Simulation summary

| Compound | System | Theory | Remark | Minimum Co–Co bond length [Å] | Longest Co–Co bond length [Å] | Closest Co–C contact distance to the adsorbate [Å] | Length of the longest cobalt–carbon bond to the adsorbed species [Å] |
|---|---|---|---|---|---|---|---|
| clean (0001) surface of cobalt | surface Co atom (bonded to 9 Co, and to 2 C of the adsorbate; 0.2 Å above the adsorbate-free surface's top heavy atom) beside the adsorbed product of the step ZnEt* → Zn* + Et* (earlier: ZnEt2 dissociates at its bond to Et), surface concentration Γ = 1.19 nm⁻² | r2SCAN+rVV10 | the product may have lower forms | 2.47 | 2.51 | 2.17 | 2.39 |